First-principles data

1. monoclinic VNiGe in P21/m, monoclinic: DFT-PBEsol average volume per atom 12.4 Å3/atom
2. tetragonal HfZr3O8 in P422, tetragonal: DFT-PBEsol average volume per atom 11.0 Å3/atom
3. Zr3Ru4Ga in C2/m: DFT-PBEsol average volume per atom 16.0 Å3/atom
4. orthorhombic HfCo6Ga5 in Cmmm, orthorhombic: PET-OMat-S (machine-learned potential) average volume per atom 12.6 Å3/atom
5. monoclinic Cs4CrSe3S in Cm, monoclinic: DFT-HSE06 average volume per atom 40.6 Å3/atom
6. monoclinic Zr2Ti2TeSe4S3 in Pm, monoclinic: r²SCAN+D3(BJ) average volume per atom 23.5 Å3/atom
7. orthorhombic Cu2GeS2Se in Imm2, orthorhombic: r²SCAN+rVV10 average volume per atom 19.1 Å3/atom
8. W6PdIr in Pm-3: DFT-HSE06 average volume per atom 15.5 Å3/atom
9. orthorhombic Fr9BiSb2 in Immm, orthorhombic: PET-MAD-S 1.6 (machine-learned potential) average volume per atom 56.8 Å3/atom
10. rhombohedral YZnPS in R-3m, rhombohedral: rVV10 average volume per atom 22.3 Å3/atom
11. CoCuInSb in Pmn21: vdW-DF3-opt2 average volume per atom 16.7 Å3/atom
12. tetragonal Ba2MgS2I2 in I4/mmm, tetragonal: DFT-PBEsol average volume per atom 30.7 Å3/atom
13. wurtzite BeSe in P63mc: DFT-PBEsol average volume per atom 16.9 Å3/atom
14. tetragonal Na4UO5 in I4/m, tetragonal: DFT-HSE06 average volume per atom 13.2 Å3/atom
15. monoclinic HfMoZr4N6 in Pm, monoclinic: DFT-HSE06 average volume per atom 11.5 Å3/atom
16. tetragonal MoRh3Zn2 in P4/mmm, tetragonal: r²SCAN+SOC average volume per atom 13.7 Å3/atom
17. tetragonal SrAgAl5Ga in P4mm, tetragonal: PET-OMAD-S (machine-learned potential) average volume per atom 20.0 Å3/atom
18. tetragonal Ga8P2As4BiSb in I-42m, tetragonal: DFT-PBEsol average volume per atom 23.7 Å3/atom
19. monoclinic Ca2LaInSe2S2 in P2/m, monoclinic: WC average volume per atom 26.2 Å3/atom
20. monoclinic Pb4Sn4Se2Te3S3 in C2/m, monoclinic: PET-OMAD-S (machine-learned potential) average volume per atom 28.2 Å3/atom
21. hexagonal Mg3PtPd2Ga3 in P-62m, hexagonal: DFT-PBEsol average volume per atom 16.6 Å3/atom
22. tetragonal FeCu2Al4 in I4/mmm, tetragonal: DFT-PBEsol average volume per atom 13.7 Å3/atom
23. tetragonal YScAgCu in P4mm, tetragonal: PET-OMat-S (machine-learned potential) average volume per atom 20.6 Å3/atom
24. monoclinic AlSc2GaN4 in P2/m, monoclinic: PET-OMat-S (machine-learned potential) average volume per atom 10.3 Å3/atom